Formula & Symmetry & Case & Functional & Remark & Result \\
\hline
SrV2O5 & P21/m & Y-on-Sr substitution, 1 in 4 & HSE06 hybrid DFT & doubtful & net magnetic moment of the simulation cell (spin only) 0.000 μ_B; largest atomic spin magnetic moment 1.246 μ_B \\
HfTaTeSSe2 & C2/m & - & HSE06+D3(BJ) & - & calculated Eg 0.00 eV \\
SnGeN2 & Ima2 & - & PET-OMat-S (machine-learned potential) & - & formation energy 0.06 eV atom⁻¹ \\
InAl3P2Sb2 & R3m & Sn substituting for Sb (next to 4 Al), 1 in 8 & HSE12s & - & calculated E_gap (HOMO-LUMO) 0.000 eV \\
Zr2AuAg & P4mm & (110) surface, 9.8 Å film & r2SCAN+SOC & - & calculated Eg 0.00 eV \\
Rb2CaNiF6 & Fm-3m & Ga-on-Ni substitution, 1 in 4 & DFT-LDA & - & net magnetic moment of the simulation cell (spin only) 5 μ_B; largest atomic spin magnetic moment 1.466 μ_B \\
VWAl & P3m1 & (11-20) surface, 6.5 Å film & r2SCAN meta-GGA & - & mean nearest-neighbour (NN) spacing 2.564 angstrom; geometric slab thickness excluding atomic radii 4.397 angstrom; minimum nearest-neighbour distance 2.493 angstrom \\
Ca2IrPd3Ga4 & P-4m2 & neutral Ir interstitial, 30-atom cell & BEEF-vdW & - & electronic density of states near the Fermi level (within about 0.4 eV) 0.409 states/eV per atom \\
palmierite-type Sr3V2O8 & - & Nb-on-Sr substitution (10-fold site), 1 in 6 & r2SCAN+rVV10 & - & net magnetic moment of the simulation cell (spin only) 3 μ_B; largest atomic spin magnetic moment 1.273 μ_B \\
Ca4MgAg5 & P4/mmm & Sc-on-Ca substitution (8-fold site), 1 in 16 & r2SCAN meta-GGA & - & electronic density of states near the Fermi level (within about 0.4 eV) 0.561 states/eV per atom \\
NiCu2Al & R3m & (11-20) surface, 5.2 Å film & r2SCAN meta-GGA & - & E_surf 1.68 J/m² \\
PdSbF6 & Fm-3m & - & MGGAC & - & electronic density of states near the Fermi level (within about 0.2 eV) 0.757 states/eV per atom \\
Nb3W2Mo2 & R-3m & (10-11) surface, 7.7 Å film & HSE06 hybrid DFT & - & electron work function 4.13 eV \\
HfZrMoZn & F-43m & (110) surface, 7.0 Å film & r2SCAN+SOC & doubtful: it includes the strain energy of another functional's geometry & E_surf 1.97 J/m² \\
AlInGa4SeS5 & Cm & - & r2SCAN+D3(BJ) & - & formation energy -0.80 eV atom⁻¹ \\
HfTiGe4 & C2/m & Zr-on-Ti substitution, 1 in 6 & DFT (PBEsol) & - & electronic density of states near the Fermi level (within about 0.4 eV) 0.582 states/eV per atom \\